Computed values

We ran optB88-vdW//rev-vdW-DF2 on cyclo[CCHCHCHCH]* + O* → cyclo[CCCHCHCH]* + OH* on Ir(100) (remark: the same calculation in rev-vdW-DF2 missed its lab check) and found that its activation barrier from reactants adsorbed at infinite separation is 1.10 eV. We ran RPBE//rev-vdW-DF2 on the reaction Ru(chd)(CO)3* + O* → Ru(chd)(CO)2* + CO2* on Ru(10-15) (chd: 1,3-cyclohexadiene) (remark: the barrier may be far too high, as the path may not begin at the reactant's lowest pose; only an estimate, as no saddle converged) and found that its activation barrier from reactants adsorbed at infinite separation is 1.56 eV. When the reaction RhCp(CO)2* + O* → RhCp(CO)* + CO2* on Rh(100) is calculated with optB88-vdW//rev-vdW-DF2 (remark: the same calculation in rev-vdW-DF2 missed its lab check; an adsorbate's ring lies on the surface, and has nearly left its metal; only an estimate, as no saddle converged), the activation barrier from reactants adsorbed at infinite separation is 1.24 eV.